Calculated properties

Q: What does LDA give for orthorhombic MoO2 [Pbcn, No. 60] (remark: doubtful: it includes the strain energy of another functional's geometry)?
A: The energy of formation is -2.31 eV per atom.
Measurements on MoO2 (P21/c) find a formation enthalpy of -588.9 kJ/mol (298 K).

Task: estimate the r2SCAN+rVV10 result for rhombohedral Ag9Al5Zn [R3, No. 146].
Answer: volume 17.6 Å³ per atom

Q: What does r2SCAN+rVV10 give for rhombohedral Pb4ZnSe3Te2 [R-3m, No. 166]?
A: The mean electron mass is 0.20 electron masses.

Task: estimate the r²SCAN result for orthorhombic Ga5P3Se3 [Pmm2, No. 25].
Answer: calculated band gap 1.06 eV

Task: estimate the HSE06 result for MnAu2Ga [Fm-3m] (on the lattice of MnRh2Ga).
Answer: calculated band gap 0.00 eV

Q: What does PET-MAD-S 1.6 (machine-learned potential) give for tetragonal ordered Cs0.5Rb0.5H [P4/mmm, No. 123] (+1.2% biaxial strain parallel to (110))?
A: The volume is 26.2 Å³ per atom.

Q: What does SevenNet-l3i5 (machine-learned potential) give for rhombohedral ordered Na0.8Li0.2I [R-3m, No. 166] (+1% biaxial strain parallel to (11-20))?
A: The volume is 33.6 Å³ per atom.

Q: What does PET-OMat-S (machine-learned potential) give for tetragonal Cu6AlGe [P4/mmm, No. 123]?
A: The energy of formation is -0.09 eV per atom.

Task: estimate the PBEsol result for rhombohedral PbBeSTe [R3m, No. 160] (under 0.5 GPa pressure).
Answer: density of states within about 0.2 eV of the Fermi level 0.264 states/eV per atom

Task: estimate the GFN1-xTB (tight binding) result for monoclinic ordered Ga0.375Al0.625As [Cm, No. 8] ([001] axis strained uniaxially by +2.25%).
Answer: volume 22.7 Å³ per atom

Task: estimate the PBEsol result for Rb2Cd2SbBi [P4mm] (remark: without LO-TO splitting).
Answer: top optical phonon 134 cm⁻¹

Task: estimate the AM05 result for tetragonal Pt3Ni3GeSi2 [I-4m2, No. 119] (under 6 GPa pressure).
Answer: density of states within about 0.2 eV of the Fermi level 0.312 states/eV per atom

Q: What does r2SCAN+SOC give for trigonal AuNi2InSn4 [P-3m1, No. 164] (+1% (11-20) biaxial strain, out-of-plane dimension fixed)?
A: The density of states within about 0.2 eV of the Fermi level is 0.414 states/eV per atom.

Task: estimate the PBEsol+D3(BJ) result for trigonal Cs2CeI6 [P-3m1, No. 164].
Answer: volume 41.0 Å³ per atom

Q: What does LDA give for Ca3Zn3Cd [Imm2]?
A: The density of states within about 0.2 eV of the Fermi level is 0.750 states/eV per atom.

Q: What does LDA give for rhombohedral RbBaCl3 [R-3, No. 148] (remark: doubtful: it includes the strain energy of another functional's geometry)?
A: The energy of formation is -2.42 eV per atom.